We ran r2SCAN+U on Cu7V6O19 (P-1) and found that its C11 is 196 GPa, its C12 is 123 GPa, its C13 is 127 GPa, its C22 is 202 GPa, its C23 is 126 GPa and its C33 is 211 GPa.

When ZrCu2Zn3 (P6/mmm) is calculated with r²SCAN, the C11 is 222 GPa, the C12 is 92.5 GPa, the C13 is 75.4 GPa, the C33 is 255 GPa and the C44 is 72.8 GPa.